Simulation summary

HSE06 hybrid DFT run on a-SiO2 on a-InGaZnO4 (model 2), Zn atom (bonded to 3 O at 1.86 to 1.91 Å; 0.9 Å into the amorphous InGaZnO4 from the interface) in a stack (remark: one small model of the interface) finished: zinc partial atomic charge (IAO scheme, ground state) = 1.52 e
HSE06 hybrid DFT run on a-HfO2/a-In3GaZn2O8 stack, Zn atom (bonded to 4 O at 1.96 to 2.02 Å; 2.2 Å from the defect's centre; 1.5 Å into the amorphous In3GaZn2O8 from the interface) at an O vacancy (charge +2; 1.6 Å into the amorphous In3GaZn2O8 from the interface) in a stack (remark: one small model of the interface; includes a wider rearrangement of the stack) finished: zinc partial atomic charge (IAO scheme, ground state) = 1.52 e
HSE06 hybrid DFT run on a-Al2O3/a-In3GaZn2O8 stack, Zn atom (bonded to 4 O at 1.90 to 2.29 Å; 2.2 Å from the defect's centre; 3.3 Å into the amorphous In3GaZn2O8 from the interface) at an O vacancy (charge +2; 2.8 Å into the amorphous In3GaZn2O8 from the interface) in a stack (remark: one small model of the interface; includes a wider rearrangement of the stack; atoms move off their sites) finished: zinc partial atomic charge (IAO scheme, ground state) = 1.51 e